{"compound": "SiO2 on Si0.75Ge0.25(001) strained to the silicon lattice", "system": "Si dangling bond (backed by two Si and one Ge, a model of the Pb1 centre) near the interface, 1.0 Å into the Si0.75Ge0.25 from interface 1, total charge -1, reaction: Si-H + H in a bond of the channel → bare Si + H2", "method": "HISS", "remark": "one path at one site in one model; the bonds that change differ from those named; the products have a lower arrangement; the same calculation in HSE06 missed its lab check", "energy of the final state relative to the neutral dangling bond alone, H2 in the gas and an electron at the conduction edge of Si0.75Ge0.25 [eV]": 0.09}